HSE06 gives MnO$_{20}$Ru$_{4}$Sr$_{10}$ (No. 139) a calculated energy gap of 0.0 eV. r2SCAN predicts that RhSe$_{4}$V$_{2}$ (No. 12) has a 1/α at 30.4 nm (TDDFT) of 44.5 nm, a 1/α at 58.4 nm (TDDFT) of 11.6 nm, a reflectivity at 30.4 nm (TDDFT) of 0.20 % and a reflectivity at 58.4 nm (TDDFT) of 18.1 %. DD-r²SCANH with spin-orbit coupling predicts that Ca$_{3}$N$_{4}$U (No. 139) has a bandgap difference (lowest direct − fundamental, DD-r2SCANH) of 0.09 eV. r2SCAN predicts that Au$_{3}$Zn (No. 64) has a signed spin polarisation of the current (majority +, minority −) of 0.00 %, a smallest principal value of the plasma frequency tensor of 4.86 eV, an ω$_{p}$ (maximum over directions) of 5.18 eV, a resistivity–MFP product of 18.6 10⁻¹⁶ Ω m², a ρ × λ (best axis) of 17.3 10⁻¹⁶ Ω m² and a product of bulk resistivity and mean free path along the least favourable axis of 21.2 10⁻¹⁶ Ω m². r²SCAN+U gives LiNbNiO$_{4}$ (No. 95) (remark: the magnetic order is undecided) a largest local moment of 1.70 μ_B, a saturation magnetisation μ_0M_s of 0.31 T and a lowest energy among non-FM spin configurations, referenced to FM of 0.0 meV per magnetic atom. Boltzmann equation in the hybrid HSE06 predicts that Ga4GeSb2Te (I-42m) (temperature: 300) has a mean phonon thermal conductivity at 300 K from Boltzmann transport with the HSE06 hybrid functional of 13.02 W/(m·K), a lattice thermal conductivity along the least conductive direction at 300 K (BTE, HSE06) of 12.04 W/(m·K), a highest-to-lowest directional ratio of lattice thermal conductivity κ$_{l}$ at 300 K obtained by solving the BTE with HSE06 of 1.12, a mean relative phonon linewidth at 300 K (BTE, HSE06) of 0.73 % and an off-diagonal share of the lattice thermal conductivity at 300 K in an HSE06 BTE calculation of 0.69 %. a model fitted to full electron-phonon transport (PBEsol, on bands fitted to HSE06's, with spin-orbit coupling) gives AsGa a p-type PF_max (averaged over directions, model fitted to full electron-phonon matrix elements) of 25 μW/(cm K²). r²SCAN+rVV10 gives Bi$_{2}$Pu (No. 63) a theoretical density of 12.40 g/cm³, an energy relative to competing phases of -73 meV per atom, a cohesive energy per atom of 3.50 eV/atom and a density of states at the Fermi energy of 0.88 per eV per atom. r2SCAN predicts that C$_{2}$N$_{2}$S$_{2}$Zn (No. 12) has a formation enthalpy of 0.0 eV/atom. LDA predicts that H$_{3}$Nb$_{4}$S$_{6}$Se$_{2}$ (No. 194) has a net spin moment of 0.0 Bohr magnetons per atom. HSE06 with spin-orbit coupling gives gamma-O$_{9}$S$_{3}$ a difference between the direct and fundamental band gaps (HSE06+SOC) of 0.00 eV and a HSE06 band gap reduction due to spin-orbit coupling of 0.00 eV. r2SCAN gives GeHfTi$_{2}$ (No. 63) a bulk elastic modulus of 134 GPa. G0W0@r²SCAN predicts that HfTi2C (C2/m) (start: r²SCAN) has a G0W0 electron lifetime at 2 eV of 3.1 fs, a G0W0 electron inelastic mean free path at 2 eV of 0.7 nm, a G0W0 hole lifetime at 2 eV of 2.4 fs, a G0W0 hole inelastic mean free path at 2 eV of 0.6 nm and a G0W0 electron inelastic mean free path at 5 eV of 0.2 nm. Meep, on r²SCAN predicts that PdAuTe4 (P2/m) has an extinction ratio of the wire-grid polariser at a wavelength of 193 nm of 16.5 dB and an optical transmission through the wire-grid polarizer (WGP) at 193 nm of 26 %. r2SCAN gives Ca$_{4}$Hf$_{4}$O$_{11}$ (No. 6) a κ$_{ph}$,a (300 K, r2SCAN BTE) of 3.71 W/(m·K), a κ$_{ph}$(300 K) parallel to b from the Peierls–Boltzmann equation at the r²SCAN level of 2.99 W/(m·K), a phonon thermal conductivity along the c axis at 300 K from r2SCAN Boltzmann transport calculations of 3.53 W/(m·K), a phonon MFP at 50% of cumulative κ$_{L}$ at 300 K from the Boltzmann transport equation with r2SCAN of 35.6 nm, an isotopically pure average lattice thermal conductivity at 300 K (r2SCAN, BTE) of 3.42 W/(m·K) and a Γ$_{4ph}$/Γ$_{total}$ of heat-carrying phonons at 300 K (r2SCAN, BTE) of 12.7 %. r2SCAN predicts that the (10-12) surface of NiAs-type ScTe (P63/mmc) has a surface energy γ of 0.7 J/m^2.